indium phosphide InP (F-43m), struck P lattice atom, struck atom bonded to 4 In, 144 atoms per cell, 0 K, momentum transfer along [-0.2 -1 -0.57], 29° off the direction to a bonded atom, In lying 2.2 Å downrange at a lateral offset of 1.2 Å
functional: r2SCAN molecular dynamics
maximum PKA displacement at a recoil energy of 6.91 eV: 1.80 Å
maximum PKA displacement at a recoil energy of 8.29 eV: 1.95 Å
maximum PKA displacement at a recoil energy of 9.95 eV: 2.52 Å
maximum PKA displacement at a recoil energy of 11.9 eV: 2.96 Å
maximum PKA displacement at a recoil energy of 13.1 eV: 3.37 Å
maximum PKA displacement at a recoil energy of 14.3 eV: 4.20 Å

zero-bias junction of FE Hf<sub>0.5</sub>Zr<sub>0.5</sub>O<sub>2</sub>(001) (Pca2_1) with N-terminated TiN(111) on both sides, 8 cation planes thick, ordered alloy, rock-salt TiN strained to fit the film, abrupt single-domain model, polarization counted from cubic fluorite, with 1/2 O added and 1/2 H added for each outermost cation at its top interface, polarized away from the top interface
functional: r2SCAN+rVV10
remark: not checked against measurements; an electrode reconstructed; an electrode reconstructed in the reference capacitor
top-interface CBO shift from the stoichiometric-interface value: 0.56 eV

quartz-type GeO<sub>2</sub>, fluorine–hydrogen defect pair (F<sub>O</sub>–H<sub>i</sub>), charge +1, spin 1/2, about C1 symmetry, nucleus: F with 1 Ge at 1.72 Å, part of the defect, 3.08 Å from the atom with the most spin
functional: r2SCAN on HSE06 geometries
remark: this charge is never the stable one; in a test radical the isotropic part was over 25% off the all-electron value
isotropic part of the fluorine-19 hyperfine coupling: 7.59 MHz
¹⁹F axial hyperfine parameter (A∥ − a<sub>iso</sub>)/2: 1.25 MHz

NiAl intermetallic (Pm-3m), Rh randomly substituted for Ni, Ni-site fraction 24%, overall site fraction 11.8/100
functional: DFT-PBEsol
DOS at E<sub>F</sub>: 0.46 states/(eV atom)